Formula	Space group	Method	Smallest commensurate supercell area on Si(111) with at most 2% strain [Å²]	ε_misfit on Si(111) (best simple lattice match) [%]
La2(CN2)3	C2/m	r2SCAN meta-GGA	154	4.8
ScFe2Si2	Pbcm	r2SCAN meta-GGA	193	5.7